Simulation summary

Within DFT (r2SCAN), Ti3Ag in P4/mmm is found to have a theoretical density of 6.113 g/cc, a mean nearest-neighbor separation of 2.865 Å, a unit cell dimension a of 2.911 Å, a lattice parameter c of 8.059 Å and a ⟨dNN⟩ (Ag site, 12-fold coordination) of 2.912 Å. In experiments on it, a = 4.187, c = 3.95 Å (γ, ordered f.c. tetragonal (distorted Cu3Au type), phase at about 30 at.% Ag, existence disputed, X-ray diffraction).